{"formula": "V2MoO8", "case": "sheet", "xc": "PW91", "remark": "doubtful", "valence band maximum below the vacuum level [eV]": 8.46}